[r²SCAN+rVV10] YAuO2 in R-3m, #166, neutral missing Au atom (V_Au), 28-atom cell: calculated maximum gap around the Fermi energy = 3.408 eV, calculated highest occupied to lowest unoccupied eigenvalue gap = 0.000 eV
[PBEsol] Ir4Zn5 in I4/mmm, #139, (110) surface plane, 5.6 Å film: density of states within about 0.2 eV of the Fermi energy = 1.202 states/eV per atom